Computed values

Calculations on TaCo<sub>3</sub> intermetallic in No. 194 with DFT-r2SCAN yield a shear modulus of 106 GPa and a Young's modulus of 272 GPa.
With DFT-r2SCAN, we obtain for YCu<sub>4</sub>Si<sub>3</sub> (yttrium copper silicide) in No. 123 a shear modulus of 65 GPa and a Young's modulus of 166 GPa.
With DFT-r2SCAN, we obtain for Sc<sub>4</sub>O<sub>3</sub>N in No. 166 a shear modulus of 131 GPa and a Young's modulus of 320 GPa.
Calculations on Ge<sub>2</sub>Te<sub>3</sub> in No. 148 with r2SCAN+rVV10 yield a shear modulus of 11 GPa and a Young's modulus of 27 GPa.
Calculations on Tm<sub>11</sub>S<sub>14</sub> (thulium sulfide) in No. 2 with DFT-r2SCAN yield a shear modulus of 50 GPa and a Young's modulus of 123 GPa.
Calculations on BiPtSe (bismuth platinum selenide) in No. 198 with r2SCAN+rVV10 yield a shear modulus of 37 GPa and a Young's modulus of 101 GPa.
Calculations on V<sub>7</sub>Fe<sub>9</sub>Sb<sub>8</sub> (vanadium iron antimonide) in No. 216 with DFT-r2SCAN yield a shear modulus of 42 GPa and a Young's modulus of 108 GPa.
With r2SCAN+rVV10, we obtain for AgSi<sub>2</sub>P<sub>3</sub> in No. 9 a shear modulus of 48 GPa and a Young's modulus of 123 GPa.